Simulation summary

| Crystal | Symmetry | Functional | Result |
|---|---|---|---|
| LiCoRhF6 | P42nm | r²SCAN+U | hole eff. mass (c direction) 40 mₑ |
| Ba2Zn3InGa4 | P-4m2 | DFT-r2SCAN | volume-normalised absorption cross-section of a small spherical particle in water over 400–700 nm 14 μm²/μm³; volume-normalised absorption cross-section of a small spherical particle in water over 700–1350 nm 7.1 μm²/μm³ |
| Cr2K2GeS6 | C2/m | r²SCAN shifted to the HSE06 gap | n∞ 2.51; high-frequency dielectric constant 6.28; refractive index at 589 nm 2.78; long-wavelength birefringence 0.340; double refraction for 589 nm light 0.559; direct absorption onset at α = 1 μm⁻¹ 2.42 eV |
| sodium tetrathiotantalate | Fdd2 | r²SCAN shifted to the HSE06 gap | direct absorption onset at α = 1 μm⁻¹ 3.72 eV; theoretical excess of the optical onset over the energy gap 0.10 eV; direct absorption onset at α = 10 μm⁻¹ 3.89 eV; α_direct at λ = 589 nm 0.00 per μm; theoretical maximum power conversion efficiency of a 0.5 μm thick solar cell from direct absorption 0.5 % |
| cesium europium fluoride Cs2EuF6 | P-3m1 | r²SCAN shifted to the HSE06 gap | RI at 589 nm (polarization ⊥ c) 1.83; refractive index at 589 nm for light polarized along c 1.73 |
| potassium lithium uranium selenide K2Li2USe4 | C2/m | r²SCAN+rVV10 | saturation magnetic polarisation Js 0.10 T |
| FeMgCa3NaSi4O14 | P1 | r²SCAN+U | occupation n_3d per Fe atom 5.7; iron 3d band centre (filled states only, valence band top at zero) -5.17 eV; occupation n_3p per Si atom 0.9; silicon 3p band centre (filled states only, valence band top at zero) -3.79 eV; occupation n_2p per O atom 5.2; oxygen 2p band centre (filled states only, valence band top at zero) -2.24 eV |
| NpH2F4 | P2/m | r²SCAN+rVV10 | occupation n_6d per Np atom 1.1; neptunium 6d band centre (filled states only, valence band top at zero) -5.38 eV; occupation n_5f per Np atom 3.6; neptunium 5f band centre (filled states only, valence band top at zero) -0.92 eV; occupation n_1s per H atom 1.0; hydrogen 1s band centre (filled states only, valence band top at zero) -3.06 eV |
| scandium cobalt silicide ScCo6Si6 | P6/mmm | DFT-r2SCAN | average volume per atom 11.7 Å3/atom |
| Ti2Fe3Sn | P63/mmc | DFT-r2SCAN | total magnetic moment per atom 0.71 μ_B/atom |
| Ba2RhZn | P21/m | DFT-r2SCAN | ε2^inter(3 eV) 9.5; ε2^inter(5 eV) 2.5 |
| MgTiMo(PO4)3 | R3c | r²SCAN+U | C11 213 GPa; C12 116 GPa; C13 88.7 GPa; C33 167 GPa; C44 55.4 GPa; C14 2.7 GPa |